GGA-PBE run on copper cadmium fluoride CuCdF4 [R-3, No. 148] finished: theoretical least direct gap = 1.14 eV
GGA-PBE run on Ga2Zr3N4 [R-3m] finished: density = 6.09 g/cm³, cohesive energy = 6.13 eV/atom, states at Fermi level = 0.31 per eV per atom